Simulation summary

At the r2SCAN level, BaNi$_2$Sb$_2$ in C2/m, #12 shows a DOS at E$_F$ of 0.65 per eV per atom.
According to r2SCAN, Ca$_2$MgAu$_9$Zn$_2$ in C222, #21 has a DOS at E$_F$ of 0.24 per eV per atom.
At the r2SCAN level, TiTaNb in Fmm2 shows a DOS at E$_F$ of 1.38 per eV per atom.
At the r2SCAN level, HfPdPtZn in I$\bar{4}$m2, #119 shows a DOS at E$_F$ of 0.23 per eV per atom.
At the r2SCAN level, K3LiCd2F9 in P-3m1 shows a DOS at E$_F$ of 0.18 per eV per atom.
At the r²SCAN+rVV10 level, ZrNb$_2$Te$_6$ in C2/m, #12 shows a DOS at E$_F$ of 0.27 per eV per atom.
At the r²SCAN+rVV10 level, InPa$_2$Se$_6$ in C2/m, #12 shows a DOS at E$_F$ of 0.29 per eV per atom.
At the r2SCAN level, Nb$_2$IrSi$_2$ in C2/m, #12 shows a DOS at E$_F$ of 0.36 per eV per atom.
At the r2SCAN level, CrCoP$_2$ in Pmn2$_1$, #31 shows a DOS at E$_F$ of 0.35 per eV per atom.
At the r2SCAN level, NiHf$_4$S$_8$ in C2/m, #12 shows a DOS at E$_F$ of 0.25 per eV per atom.
At the r2SCAN level, ScTa$_3$Fe$_8$ in R3m, #160 shows a DOS at E$_F$ of 0.75 per eV per atom.
At the r2SCAN level, Ba2Ge3 in Imm2 shows a DOS at E$_F$ of 0.45 per eV per atom.
At the r2SCAN level, RhTi$_2$S$_4$ in C2/m, #12 shows a DOS at E$_F$ of 0.53 per eV per atom.
At the r2SCAN level, Y$_5$Mg in C2/m, #12 shows a DOS at E$_F$ of 1.37 per eV per atom.
At the r2SCAN level, CaMg2Zn in Cmcm shows a DOS at E$_F$ of 0.51 per eV per atom.
According to r2SCAN, CaNi$_4$In$_6$ in I$\bar{4}$2m, #121 has a DOS at E$_F$ of 0.50 per eV per atom.
At the r2SCAN level, Mg4IrPt2 in R-3m shows a DOS at E$_F$ of 0.25 per eV per atom.
According to r²SCAN+rVV10, TlAg$_2$TeBr$_8$ in P2/m, #10 has a DOS at E$_F$ of 0.16 per eV per atom.
According to r2SCAN, CuAu$_4$Al$_2$ in R$\bar{3}$m, #166 has a DOS at E$_F$ of 0.23 per eV per atom.
According to r2SCAN, CrRh$_4$CuAl$_2$ in P4/mmm, #123 has a DOS at E$_F$ of 0.36 per eV per atom.
At the r2SCAN level, Mg$_2$Pd$_4$Ga$_3$ in C2/m, #12 shows a DOS at E$_F$ of 0.33 per eV per atom.
At the r2SCAN level, Sc$_2$MgCu$_2$Au$_2$Al in P$\bar{4}$m2, #115 shows a DOS at E$_F$ of 0.49 per eV per atom.
According to r2SCAN, TbCr$_6$Ge$_6$ in Amm2, #38 has a DOS at E$_F$ of 0.33 per eV per atom.
According to r2SCAN, ZrTa$_2$Sn in Cmcm, #63 has a DOS at E$_F$ of 0.59 per eV per atom.
At the r2SCAN level, KHgIn$_3$ in I4mm, #107 shows a DOS at E$_F$ of 0.43 per eV per atom.
According to r2SCAN, Ba$_6$RhAg$_2$Au in P2$_1$/c, #14 has a DOS at E$_F$ of 0.65 per eV per atom.
According to r2SCAN, CaSc$_2$Cu$_9$ in R$\bar{3}$m, #166 has a DOS at E$_F$ of 0.64 per eV per atom.
According to r2SCAN, Y2Pt3Ga5 in Cmc21 has a DOS at E$_F$ of 0.40 per eV per atom.
According to r2SCAN, MgRuB in Cmcm, #63 has a DOS at E$_F$ of 0.31 per eV per atom.
At the r2SCAN level, Ba3YIn4 in P4/mmm shows a DOS at E$_F$ of 0.61 per eV per atom.
At the r2SCAN level, YScIrAg in F-43m shows a DOS at E$_F$ of 0.56 per eV per atom.
According to r2SCAN, Hf4MnIn3 in P4/mmm has a DOS at E$_F$ of 0.54 per eV per atom.